{"formula": "wurtzite GaN", "case": "pair made of a substitutional Fe impurity at the Ga site and a H interstitial defect, net spin 5 μB at charge +1 and 4 μB at charge 0, in a metastable form at charge +1", "xc": "DFT-HSE06", "remark": "one vibration describes it poorly; such values missed their lab check", "Huang–Rhys S of the final charge state +1 after a vertical transition at the geometry of charge state 0": 12, "energy of the effective phonon mode at charge +1, 1D configuration coordinate for the +1/0 transition [meV]": 52, "Huang–Rhys S of the final charge state 0 after a vertical transition at the geometry of charge state +1": 22, "energy of the effective phonon mode at charge 0, 1D configuration coordinate for the +1/0 transition [meV]": 55, "photoluminescence linewidth at 0 K for recombination of a valence-band hole with the defect in charge state 0 [eV]": 0.28}
{"formula": "low quartz (SiO2)", "case": "pair made of a substitutional P impurity at the Si site and a native O interstitial, net spin 0 μB at charge +1 and 1 μB at charge 0, in a metastable form at charge 0", "xc": "HISS", "remark": "a lower electronic state was found; one vibration describes it poorly; such values missed their lab check", "Huang–Rhys S of the final charge state +1 after a vertical transition at the geometry of charge state 0": 83, "energy of the effective phonon mode at charge +1, 1D configuration coordinate for the +1/0 transition [meV]": 51, "energy of the effective phonon mode at charge 0, 1D configuration coordinate for the +1/0 transition [meV]": 42}
{"formula": "bixbyite In2O3", "sg": "Ia-3", "case": "interstitial H next to interstitial O, net spin 0 μB at charge +1 and 1 μB at charge 0, in a metastable form at charge +1", "xc": "DFT-HSE06", "remark": "a lower electronic state was found; one charge is never the lowest (negative U); one vibration describes it poorly; such values missed their lab check", "Huang–Rhys S of the final charge state +1 after a vertical transition at the geometry of charge state 0": 58, "energy of the effective phonon mode at charge +1, 1D configuration coordinate for the +1/0 transition [meV]": 42, "energy of the effective phonon mode at charge 0, 1D configuration coordinate for the +1/0 transition [meV]": 31}
{"formula": "zinc-blende ZnSe", "sg": "F-43m, #216", "case": "substitutional As impurity at the Se site, net spin 0 μB at charge +1 and 1 μB at charge 0", "xc": "DFT-r2SCAN", "remark": "one vibration describes it poorly; one charge would lose its carrier to a band; from an extrapolated curve; such values missed their lab check", "Huang–Rhys S of the final charge state +1 after a vertical transition at the geometry of charge state 0": 16}
{"formula": "wurtzite AlN", "sg": "P6_3mc, #186", "case": "pair made of a substitutional Si impurity at the Al site and a N monovacancy, net spin 0 μB at charge -2 and 1 μB at charge -3", "xc": "DFT-HSE06", "remark": "one charge is never the lowest (negative U); one vibration describes it poorly; such values missed their lab check", "Huang–Rhys S of the final charge state -2 after a vertical transition at the geometry of charge state -3": 23, "energy of the effective phonon mode at charge -2, 1D configuration coordinate for the -2/-3 transition [meV]": 41, "Huang–Rhys S of the final charge state -3 after a vertical transition at the geometry of charge state -2": 28, "energy of the effective phonon mode at charge -3, 1D configuration coordinate for the -2/-3 transition [meV]": 35, "photoluminescence linewidth at 0 K for recombination of a valence-band hole with the defect in charge state -3 [eV]": 0.40}
{"formula": "Si-I", "case": "pair made of Bi on a lattice site and Sb on a lattice site, net spin 1 μB at charge +1 and 0 μB at charge 0", "xc": "DD-r2SCAN", "remark": "it has rearranged away from the named sites; the pair isn't bound at some charges; one vibration describes it poorly; from an extrapolated curve; such values missed their lab check", "Huang–Rhys S of the final charge state 0 after a vertical transition at the geometry of charge state +1": 24}
{"formula": "monoclinic InGaZnO4", "sg": "P2/m, #10", "case": "pair made of a substitutional N impurity at the O site and a substitutional Sn impurity at the In site, with its cations ordered, on the In site with 6 O neighbours at a mean 2.19 Å and the O site with 1 Ga + 3 In neighbours at a mean 2.15 Å, net spin 1 μB at charge +3 and 2 μB at charge +2, in a metastable form at charge +2", "xc": "DFT-HSE06", "remark": "it has rearranged away from the named sites; one charge is never the lowest (negative U); the pair isn't bound at some charges; one vibration describes it poorly; such values missed their lab check", "Huang–Rhys S of the final charge state +3 after a vertical transition at the geometry of charge state +2": 54, "energy of the effective phonon mode at charge +3, 1D configuration coordinate for the +3/+2 transition [meV]": 22, "energy of the effective phonon mode at charge +2, 1D configuration coordinate for the +3/+2 transition [meV]": 18, "photoluminescence linewidth at 0 K for recombination of a valence-band hole with the defect in charge state +2 [eV]": 0.40}
{"formula": "sapphire (Al2O3)", "case": "substitutional C impurity at the Al site, net spin 0 μB at charge -1 and 1 μB at charge -2, in a metastable form at charge -1", "xc": "DFT-HSE06", "remark": "it has rearranged away from the named sites; one charge is never the lowest (negative U); one vibration describes it poorly; such values missed their lab check", "Huang–Rhys S of the final charge state -1 after a vertical transition at the geometry of charge state -2": 30, "energy of the effective phonon mode at charge -1, 1D configuration coordinate for the -1/-2 transition [meV]": 86, "Huang–Rhys S of the final charge state -2 after a vertical transition at the geometry of charge state -1": 25, "energy of the effective phonon mode at charge -2, 1D configuration coordinate for the -1/-2 transition [meV]": 84, "photoluminescence linewidth at 0 K for recombination of a valence-band hole with the defect in charge state -2 [eV]": 0.59}
{"formula": "h-BN", "sg": "P6_3/mmc, #194", "case": "substitutional Si impurity at the B site, net spin 0 μB at charge +1 and 1 μB at charge 0", "xc": "DFT-r2SCAN", "remark": "one vibration describes it poorly; from an extrapolated curve; such values missed their lab check", "Huang–Rhys S of the final charge state 0 after a vertical transition at the geometry of charge state +1": 83}
{"formula": "zinc-blende GaAs", "sg": "F-43m", "case": "S on As's site next to a vacancy of As, net spin 0 μB at charge 0 and 1 μB at charge -1", "xc": "DFT-r2SCAN", "remark": "the same atoms are lower as another defect; it has rearranged away from the named sites; one vibration describes it poorly; from an extrapolated curve; such values missed their lab check", "Huang–Rhys S of the final charge state 0 after a vertical transition at the geometry of charge state -1": 26}
{"formula": "β-Ga2O3", "sg": "C2/m", "case": "Re on Ga's site, on the Ga site with 4 O neighbours at a mean 1.84 Å, net spin 0 μB at charge +4 and 1 μB at charge +3, in a metastable form at charge +3", "xc": "DFT-HSE06", "remark": "one vibration describes it poorly; such values missed their lab check", "Huang–Rhys S of the final charge state +4 after a vertical transition at the geometry of charge state +3": 51, "energy of the effective phonon mode at charge +4, 1D configuration coordinate for the +4/+3 transition [meV]": 21, "Huang–Rhys S of the final charge state +3 after a vertical transition at the geometry of charge state +4": 86, "energy of the effective phonon mode at charge +3, 1D configuration coordinate for the +4/+3 transition [meV]": 16, "PL band width W(0 K) for electron capture by the +4 state [eV]": 0.40}
{"formula": "beta-Si3N4", "case": "pair made of a H interstitial defect and a H interstitial defect, net spin 0 μB at charge +2 and 1 μB at charge +1", "xc": "DD-r2SCAN", "remark": "one charge is never the lowest (negative U); the pair isn't bound at some charges; one vibration describes it poorly; from an extrapolated curve; such values missed their lab check", "Huang–Rhys S of the final charge state +1 after a vertical transition at the geometry of charge state +2": 25}
{"formula": "anatase TiO2", "sg": "I41/amd", "case": "N on O's site, net spin 1 μB at charge +4 and 2 μB at charge +3, in a metastable form at charge +4", "xc": "DFT-r2SCAN", "remark": "it has rearranged away from the named sites; one charge is never the lowest (negative U); one vibration describes it poorly; from an extrapolated curve; such values missed their lab check", "Huang–Rhys S of the final charge state +4 after a vertical transition at the geometry of charge state +3": 21, "Huang–Rhys S of the final charge state +3 after a vertical transition at the geometry of charge state +4": 80}
{"formula": "fluorite CaF2", "case": "Ca monovacancy, net spin 0 μB at charge 0 and 1 μB at charge -1", "xc": "DFT-HSE06", "remark": "a lower electronic state was found; one vibration describes it poorly; such values missed their lab check", "Huang–Rhys S of the final charge state 0 after a vertical transition at the geometry of charge state -1": 83, "energy of the effective phonon mode at charge 0, 1D configuration coordinate for the 0/-1 transition [meV]": 30, "Huang–Rhys S of the final charge state -1 after a vertical transition at the geometry of charge state 0": 140, "energy of the effective phonon mode at charge -1, 1D configuration coordinate for the 0/-1 transition [meV]": 37}
{"formula": "zinc-blende InP", "case": "substitutional Na impurity at the In site, net spin 0 μB at charge 0 and 1 μB at charge -1", "xc": "DFT-HSE06", "remark": "the spin is unsure; one vibration describes it poorly; from an extrapolated curve; such values missed their lab check", "Huang–Rhys S of the final charge state 0 after a vertical transition at the geometry of charge state -1": 25, "Huang–Rhys S of the final charge state -1 after a vertical transition at the geometry of charge state 0": 67}
{"formula": "B1 MgO", "case": "substitutional B impurity at the Mg site, net spin 1 μB at charge 0 and 0 μB at charge -1", "xc": "DFT-HSE06", "remark": "one vibration describes it poorly; such values missed their lab check", "Huang–Rhys S of the final charge state 0 after a vertical transition at the geometry of charge state -1": 37, "energy of the effective phonon mode at charge 0, 1D configuration coordinate for the 0/-1 transition [meV]": 76, "energy of the effective phonon mode at charge -1, 1D configuration coordinate for the 0/-1 transition [meV]": 48, "photoluminescence linewidth at 0 K for recombination of a valence-band hole with the defect in charge state -1 [eV]": 0.56}